Computed values

[r²SCAN molecular dynamics] pristine Si(100) in the p(2×2) buckled-dimer reconstruction after an uptake of 5.1 Cl atoms nm⁻², recoil ejection of SiCl from the surface, kick along the outward normal to the group SiCl as a whole, which has 3 Si-Si bonds to the surface and whose Si lies 1.94 Å below the highest atom, 1.18 nm² cell at 0 K (remark: not checked against measurements): estimated outward kinetic energy Ek retained by SiCl after ejection by a recoil of 9.406 eV = 0.42 eV